Computed values

* gas-phase dissociative ionization e⁻ + NbCl5(NCMe) → NbCl5⁺ + MeCN + 2 e⁻, NCMe: acetonitrile: PBE0-D3(BJ)//ωB97X-D3(BJ) (remark: not checked against measurements) reaction threshold energy from thermochemistry at 0 K 10.78 eV
* gas-phase dissociative electron attachment e⁻ + B(iPr)3 → B(iPr)2⁻ + iPr: ωB97M-V//ωB97X-D3(BJ) (remark: not checked against measurements) reaction threshold energy from thermochemistry at 0 K 3.87 eV
* gas-phase dissociative ionization e⁻ + ZnMe2(NHMe2) → ZnMe2⁺ + HNMe2 + 2 e⁻: CCSD(T)//ωB97X-D3(BJ) (remark: not checked against measurements) reaction threshold energy from thermochemistry at 0 K 9.49 eV
* gas-phase dissociative electron attachment e⁻ + Mg(NEtMe)2 → Mg(NEtMe) + NEtMe⁻: ωB97M-V//ωB97X-D3(BJ) (remark: not checked against measurements) reaction threshold energy from thermochemistry at 0 K 2.48 eV